Y3RuSb4 in No. 164 | r2SCAN+rVV10 | V/N: 27 Å³ per atom